Computed values

Compound, Space group, Case, Method, Result
radium tungsten oxide (RaWO4), I41/a, -, DFT (r2SCAN), ion-clamped dielectric constant (r²SCAN) 3.20
Ba4Cl2Se3, R-3m, -, hybrid DFT (HSE06), calculated bandgap 3.35 eV
FeO2, I-42d, -, r2SCAN+U, density ρ 3.31 g/cm³; energy relative to the most stable decomposition products 449 meV/atom
lanthanum nickel boride (LaNi2B2), I4/mmm, no spin, DFT (r2SCAN), density ρ 6.86 g/cm³; cohesive energy 5.52 eV atom⁻¹; density of states at the Fermi level 0.671 per eV per atom
sodium cobalt oxide (Na2Co5O10), P1, -, r2SCAN+U, calculated minimum direct band gap 1.53 eV
potassium iron copper antimonide (K2FeCuSb2), P-4m2, -, DFT (r2SCAN), shear modulus 16 GPa; Young's modulus 41 GPa
lutetium gallium aluminum oxide (Lu2GaAlO6), P21/c, -, hybrid DFT (HSE06), formation energy from the elements -3.11 eV atom⁻¹
Re2Ni3Ir4, P4/mmm, -, DFT (r2SCAN), bulk modulus K 328 GPa
barium calcium aluminum silicide (Ba2CaAl3Si3), P-31m, -, DFT (r2SCAN), atomic volume 26.1 A^3/atom
aluminum ruthenium oxide (AlRuO4), I41md, -, r2SCAN+rVV10, maximum magnetic moment on an individual atom 1.40 μB; Js 0.00 T
lutetium mercury fluoride (LuHgF3), Pm-3m, -, hybrid DFT (HSE06), calculated bandgap 3.89 eV
Gd-Cu-Ag compound GdCu4Ag, F-43m, -, DFT (r2SCAN), density ρ 9.58 g/cm³; energy relative to the most stable decomposition products -32 meV/atom; cohesive energy 3.94 eV atom⁻¹; density of states at the Fermi level 0.46 per eV per atom